Calculated properties

According to PBEsol, Ru substituting for Sc (site 2 of 3) in B-type Sc2O3 (space group C2/m) (1 in 12) (remark: doubtful) has a theoretical largest energy gap near the Fermi level of 0.998 eV. In the lab, undoped Sc2O3 (Ia-3) shows a band gap of 6.0 eV (approximate). According to PET-OMat-S (machine-learned potential), the (001) face of Sr₅Sn₂ (space group C2/c, No. 15) (4.2 Å film) has a surface formation energy of 0.41 J m⁻². At the v2-sregTM level, Ru₃Pt₅Al₈ (space group Pm-3m, No. 221) (remark: doubtful) shows a mean density of states in a window of roughly ±0.4 eV centred on EF of 0.427 states/eV per atom. At the HISS level, the (11-20) face of ZnInPS (space group R3m, No. 160) (8.0 Å film) shows an electron affinity χ of 3.49 eV.